TlNiPO4 in C2/c / r²SCAN / net spin moment 0.00 μ_B/atom
Fe5Co2Pt2Ni in P4/mmm / WC / net spin moment 1.80 μ_B/atom
NiS in P42/mmc, on the lattice of PtS / HSE06 / net spin moment 0.00 μ_B/atom
FeTlO₃ in R3̄c, ferromagnetic configuration / rVV10 / net spin moment 0.58 μ_B/atom
FeTe, two-dimensional crystal / HSE06 / net spin moment 1.34 μ_B/atom
Re₂SSe₂Te in P3m1 / PBE+D3(BJ) / net spin moment 0.07 μ_B/atom
Cr₃Ta₂CN₄ in P3m1 / GGA-PBE / net spin moment 0.07 μ_B/atom
NdTlTe₂ in R3̄m, lattice fixed to that of CsNdTe₂ / r²SCAN / net spin moment 0.76 μ_B/atom
Co₂SrP₂ in I4/mmm / GGA-PBEsol / net spin moment 0.13 μ_B/atom
Pt₅CoFe₄ in P4/mmm, uniaxial strain ε = -0.75% along [100] / GGA-PBEsol / net spin moment 1.51 μ_B/atom
MnVZrSc in Pmmm, +6.75% shear, axes [100] and [010] / GGA-PBE (remark: not the ground state) / net spin moment 1.20 μ_B/atom
AlAuMn₂ in Pmmm, biaxially strained by +1.5% in the (001) plane, cell otherwise fixed / LDA / net spin moment 1.44 μ_B/atom
V2Te3 in R-3 / GGA-PBEsol / net spin moment 0.79 μ_B/atom
MnRb₂Se₂ in Ibam, ε_biax = +2.4% in the (100) plane / GGA-PBEsol / net spin moment 1.00 μ_B/atom
MnNa₂Si₂O₆ in Fdd2 / PBE+U / net spin moment 0.46 μ_B/atom
Fe14CoNi in Cmmm, -1% biaxial strain in the (001) plane / GGA-PBEsol / net spin moment 2.16 μ_B/atom
CoRu₂ in P3̄m1 / vdW-DF-cx / net spin moment 0.34 μ_B/atom
VHf₃O₈ in Immm / GGA-PBEsol / net spin moment 0.08 μ_B/atom
NiAs-type MnTe, lattice fixed to that of CrTe / revTPSS / net spin moment 2.19 μ_B/atom
ScBiFe2O6 in P4/mmm / GGA-PBE / net spin moment 0.50 μ_B/atom
ilmenite-type SnMnO₃ / GGA-PBEsol (remark: not the ground state) / net spin moment 1.00 μ_B/atom
NbCr₃Ta₂C₆ in Pmmm, uniaxial [010] strain of +1.5%, laterally clamped / LAK / net spin moment 0.63 μ_B/atom
CoRb₂Ge₂O₆ in C222₁ / PBE+U / net spin moment 0.27 μ_B/atom
Al₃Fe₂AgO₈ in R3m / PBE+U / net spin moment 0.00 μ_B/atom